{"formula": "ZrHf7Si8", "sg": "Pmmm", "case": "at 8 GPa", "xc": "PBEsol", "density of states within about 0.4 eV of the Fermi energy [states/eV per atom]": 0.443}